Simulation summary

Formula	Symmetry	System	Functional	Remark	Result
zinc-blende GaP	-	lithium replacing gallium (Li_Ga), total spin moment of 1 μB in the -1 charge state and 0 μB in the -2 charge state	HISS	such values missed their lab check	accepting-mode phonon energy ħΩ for charge state -1, along the -1/-2 configuration coordinate 20 meV; E_rel (q = -2, from the q = -1 geometry) 0.39 eV; S (q = -2, from the q = -1 geometry) 15; accepting-mode phonon energy ħΩ for charge state -2, along the -1/-2 configuration coordinate 25 meV; emission bandwidth at 0 K for electron capture by a center of charge -1 0.23 eV
BN	F-43m	C on N's site, net spin 1 μB at charge 0 and 0 μB at charge -1	HSE	such values missed their lab check	accepting-mode phonon energy ħΩ for charge state 0, along the 0/-1 configuration coordinate 108 meV; E_rel (q = -1, from the q = 0 geometry) 0.90 eV; S (q = -1, from the q = 0 geometry) 6.2; accepting-mode phonon energy ħΩ for charge state -1, along the 0/-1 configuration coordinate 142 meV; emission bandwidth at 0 K for electron capture by a center of charge 0 0.85 eV
monoclinic HfO2	P21/c	Mg on Hf's site next to Ti on Hf's site, net spin 1 μB at charge -1 and 0 μB at charge -2	DD-r2SCAN	one charge is never the lowest (negative U); such values missed their lab check	accepting-mode phonon energy ħΩ for charge state -1, along the -1/-2 configuration coordinate 29 meV; E_rel (q = -2, from the q = -1 geometry) 1.50 eV; S (q = -2, from the q = -1 geometry) 41; accepting-mode phonon energy ħΩ for charge state -2, along the -1/-2 configuration coordinate 32 meV; emission bandwidth at 0 K for electron capture by a center of charge -1 0.57 eV
anatase (TiO2)	-	aluminum replacing titanium (Al_Ti), total spin moment of 1 μB in the 0 charge state and 0 μB in the -1 charge state	DD-r2SCAN	the same atoms are lower as another defect; such values missed their lab check	accepting-mode phonon energy ħΩ for charge state 0, along the 0/-1 configuration coordinate 43 meV; E_rel (q = -1, from the q = 0 geometry) 1.59 eV; S (q = -1, from the q = 0 geometry) 28; accepting-mode phonon energy ħΩ for charge state -1, along the 0/-1 configuration coordinate 52 meV; emission bandwidth at 0 K for electron capture by a center of charge 0 0.68 eV
ZrHfO4	Pc, No. 7	yttrium–hydrogen complex (Y_Zr–H_i), net magnetization 1 μB (q = +1), 0 μB (q = 0), metastable geometry for q = 0	DD-r2SCAN	the same atoms are lower as another defect; such values missed their lab check	accepting-mode phonon energy ħΩ for charge state +1, along the +1/0 configuration coordinate 28 meV; E_rel (q = 0, from the q = +1 geometry) 1.38 eV; S (q = 0, from the q = +1 geometry) 39; accepting-mode phonon energy ħΩ for charge state 0, along the +1/0 configuration coordinate 30 meV; emission bandwidth at 0 K for electron capture by a center of charge +1 0.56 eV
β-Si3N4	P63/m	Mg on Si's site next to Ti on Si's site, net spin 1 μB at charge +1 and 0 μB at charge 0	DD-r2SCAN	such values missed their lab check	accepting-mode phonon energy ħΩ for charge state +1, along the +1/0 configuration coordinate 61 meV; E_rel (q = 0, from the q = +1 geometry) 0.97 eV; S (q = 0, from the q = +1 geometry) 12; accepting-mode phonon energy ħΩ for charge state 0, along the +1/0 configuration coordinate 70 meV; emission bandwidth at 0 K for electron capture by a center of charge +1 0.66 eV